[PBEsol] triclinic BaCrP2O7 [No. 2], neutral O vacancy defect (VO) (site 3 of 7), 44-atom cell, from the pure elements: energy of formation = 4.06 eV
[r2SCAN] rhombohedral NaMnCl3(10-11) surface [No. 148], 10.8 Å film: surface energy per unit area = 0.30 J m-2
[MACE-MPA-0 (machine-learned potential)] cubic V15Ru [No. 221], Cr substitutional on vanadium (Cr_V) (site 4 of 4), 1 in 30: substitution energy E_sub = 0.03 eV
[N12] ZrPtSi [P-62m], (10-10) surface, 9.5 Å film (remark: doubtful: it includes the strain energy of another functional's geometry): surface energy per unit area = 2.38 J m-2
[PBEsol] tetragonal Ir2AuSi2(101) surface [No. 139], 6.9 Å film: computed E_g = 0.00 eV
[PBEsol] monoclinic BiNbO4 [No. 15], Mo substitutional on Nb (MoNb), 1 in 4: total magnetic moment per cell = 1 μB, largest on-site spin moment = 0.486 μB
[LDA] cubic HfZrWIr [No. 216]: volume = 17.0 Å³ per atom
[HSE06] LiMnF4 [P21/c], (001) surface, 13.1 Å film: average nearest-neighbor distance ⟨d_NN⟩ = 1.854 Å, z_max − z_min of the slab's atomic positions = 11.94 Å, minimum nearest-neighbour distance = 1.798 Å
[r2SCAN] tetragonal LaY2AlC [No. 123]: unit-cell parameter a = 4.934 Å, c lattice constant = 5.169 Å
[PBEsol] tetragonal Hf4CuZn [No. 123], Fe substitutional on Cu (FeCu), 1 in 4: electronic density of states near the Fermi level (within about 0.4 eV) = 0.694 states/eV per atom, DOS spin polarization near E_F = -0.17 %, total magnetic moment per cell = 0.306 μB, largest on-site spin moment = 0.482 μB
[PBEsol] PdNiAuIn2 [P3m1], neutral Au-on-Ni antisite (next to 1 Au, 7 In and 3 Ni), 30-atom cell: electronic density of states near the Fermi level (within about 0.4 eV) = 0.441 states/eV per atom
[SevenNet-l3i5 (machine-learned potential)] orthorhombic VRh5 [No. 65]: polycrystalline shear modulus in the Voigt-Reuss-Hill approximation = 88.92 GPa, Young's modulus (Voigt–Reuss–Hill average) = 238.9 GPa, Voigt-Reuss-Hill Poisson ratio ν_VRH = 0.344, isotropic aggregate V_P = 5.800 km/s, polycrystalline transverse sound velocity = 2.831 km/s, Θ_D (elastic) = 391.9 K